DFT results

gas-phase reaction HF + Si(OSiH3)3 → H + SiF(OSiH3)3, second reactant: a molecular model of an E′ centre, which is a threefold Si with an unpaired electron; surface modeled: silica
functional: ωB97M-V//ωB97X-D3(BJ)
remark: not checked against measurements
enthalpy change of the reaction at 298 K: -130.5 kJ/mol
ΔG_rxn (100 °C, 1 bar): -106.8 kJ/mol
ΔG_rxn (200 °C, 1 bar): -101.3 kJ/mol
ΔG_rxn (300 °C, 1 bar): -96.1 kJ/mol
ΔG_rxn (400 °C, 1 bar): -91.2 kJ/mol

gas-phase ligand exchange Ru(acac)2(CO)2 + SiH2Cl2 → Ru(acac)Cl(CO)2 + SiH2ClOC(CH3)(CHC(CH3)(O)), acac: acetylacetonate
functional: PW6B95-D3(BJ)//ωB97X-D3(BJ)
remark: not checked against measurements
enthalpy change of the reaction at 298 K: 70.8 kJ/mol

gas-phase reaction Ti(N(CH3)2)4 → TiH(N(CH3)2)3 + CH3NCH2
functional: optB88-vdW//PBE0-D3(BJ)
remark: not checked against measurements
reaction enthalpy Δ_rH at T = 298 K: 187.4 kJ/mol

gas-phase oxidative addition MoCp(CO)(NO) + HI → MoHCpI(CO)(NO)
functional: PW6B95-D3(BJ)//ωB97X-D3(BJ) (ωB97X-V for some structures)
remark: the same calculation in ωB97M-V missed its lab check on transition metals' reaction enthalpies
enthalpy change of the reaction at 298 K: -189.5 kJ/mol

the gas-phase silylation TiCl4 + SiH4 → Ti(SiH3)Cl3 + HCl
functional: PBE0-D3(BJ)//ωB97X-D3(BJ)
remark: not checked against measurements
enthalpy change of the reaction at 298 K: 150.9 kJ/mol

addition MoO2Br2(g) + Si2H6(g) → MoO(SiH3O)(SiH3)Br2(g)
functional: PBE0-D3(BJ)//ωB97X-D3(BJ)
remark: not checked against measurements
enthalpy change of the reaction at 298 K: -60.9 kJ/mol

gas-phase reaction SiCl3(CH2CH2CH3) + cyclo[NHSiH2NHSiH2] → SiCl2(CH2CH2CH3)(NHSiH2NHSiH2Cl), second reactant: a molecular model of a silazane ring of two Si; surface modeled: silicon nitride
functional: r2SCAN-D4//ωB97X-D3(BJ)
remark: not checked against measurements; a structure keeps a stray imaginary mode
enthalpy change of the reaction at 298 K: -122.3 kJ/mol

the gas-phase reaction CoCp(CO)2 + SiH(NH2)3 → CoH(CO)2 + Si(NH2)3(cyclo[CHCHCHCHCH]), second reactant: a molecular model of a hydride on nitride; surface modeled: silicon nitride
functional: PW6B95-D3(BJ)//ωB97X-D3(BJ)
remark: not checked against measurements
enthalpy change of the reaction at 298 K: 191.6 kJ/mol

gas-phase reaction SiH3OCH(CH2N(CH3)2)(CH3) → SiH3OC(CH2)(CH3) + HN(CH3)2
functional: RPBE//PBE0-D3(BJ)
remark: not checked against measurements
reaction enthalpy Δ_rH at T = 298 K: 10.1 kJ/mol

the gas-phase reaction AlHF2 → AlHF + F
functional: rev-vdW-DF2//PBE0-D3(BJ)
remark: not checked against measurements
reaction enthalpy Δ_rH at T = 298 K: 659.7 kJ/mol

gas-phase reaction Ge(NEt2)4 → GeH(NEt2)3 + EtN=CHMe
functional: ωB97M(2)//PBE0-D3(BJ)
remark: not checked against measurements
reaction enthalpy ΔH_r at T = 298 K: 94.7 kJ/mol

gas-phase reaction C6H5NH2 + SiH(OSiH3)3 → H2 + Si(OSiH3)3(NHC6H5), second reactant: a molecular model of a hydride; surface modeled: silica
functional: PW6B95-D3(BJ)//ωB97X-D3(BJ)
remark: not checked against measurements
enthalpy change of the reaction at 298 K: -71.8 kJ/mol

gas-phase reaction Ir(CH2CHCHCH2)Cp → IrCp + CH2CHCHCH2
functional: ωB97M-V//PBE0-D3(BJ) in PySCF
remark: not checked against measurements
reaction enthalpy Δ_rH at T = 298 K: 438.3 kJ/mol

gas-phase reaction WF6 + cyclo[OSiH2OSiH2] → W(OSiH2OSiH2F)F5, second reactant: a molecular model of a siloxane ring of two Si; surface modeled: silica
functional: r2SCAN-D4//ωB97X-D3(BJ)
remark: not checked against measurements
enthalpy change of the reaction at 298 K: -173.7 kJ/mol

the gas-phase protolysis Rh(CH2CHCH2)3 + H2O2 → Rh(CH2CHCH2)2(OOH) + CH3CHCH2
functional: PBE0-D3(BJ)//ωB97X-D3(BJ)
remark: the same calculation in ωB97M-V missed its lab check on transition metals' reaction enthalpies
enthalpy change of the reaction at 298 K: 37.7 kJ/mol

gas-phase reaction Al(CH3CH(CH2)CH3)2(CH3O) → Al(CH3CH(CH2)CH3)(CH3CHCH2)(CH3O) + CH3
functional: r2SCAN-D4//PBE0-D3(BJ)
remark: not checked against measurements
reaction enthalpy Δ_rH at T = 298 K: 291.1 kJ/mol

gas-phase reaction MoO2Br → MoO2 + Br
functional: r2SCAN+rVV10//PBE0-D3(BJ)
remark: not checked against measurements
reaction enthalpy Δ_rH at T = 298 K: 393.3 kJ/mol

the gas-phase ligand exchange Cu(dmap)2 + Si2H6 → CuH(dmap) + CH3N(CH3)CH2CH(CH3)OSiH2SiH3, dmap: 1-dimethylamino-2-propoxide
functional: r2SCAN-D4//ωB97X-D3(BJ)
remark: not checked against measurements
enthalpy change of the reaction at 298 K: 61.2 kJ/mol

gas-phase reaction TaBr5 + HCOOH → Ta(HCOO)Br4 + HBr
functional: CCSD(T)//ωB97X-D3(BJ)
remark: the same calculation in ωB97M-V missed its lab check on transition metals' reaction enthalpies
enthalpy change of the reaction at 298 K: -29.7 kJ/mol

gas-phase ligand exchange SiH3N(CH3)2 + Al(CH3)3 → SiH3CH3 + Al(N(CH3)2)(CH3)2
functional: CCSD(T)//ωB97X-D3(BJ)
remark: not checked against measurements
enthalpy change of the reaction at 298 K: -51.0 kJ/mol

the gas-phase reaction Sn(acac)2 + H2O → Sn(OH)(acac) + Hacac, acac: acetylacetonato
functional: PBE0-D3(BJ)
remark: not checked against measurements
reaction enthalpy ΔH_r at T = 298 K: 33.7 kJ/mol
ΔS(298 K, 1 bar) for the reaction: 52 J/(mol K)

gas-phase reaction In(OiPr)3 → In(OH)(OiPr)2 + propene
functional: r2SCAN-D4//PBE0-D3(BJ)
remark: not checked against measurements
reaction enthalpy ΔH_r at T = 298 K: 68.8 kJ/mol

gas-phase reaction CH2CCCCH2 → CH2CCCCH + H
functional: ωB97M(2)//PBE0-D3(BJ)
reaction enthalpy Δ_rH at T = 298 K: 333.1 kJ/mol

gas-phase formation of SiH(OCH3)3 and CH3OSiH2SiH3 from Si(OCH3)4 and Si2H6 via ligand exchange
functional: PBE0-D3(BJ)//ωB97X-D3(BJ)
remark: not checked against measurements
enthalpy change of the reaction at 298 K: 42.2 kJ/mol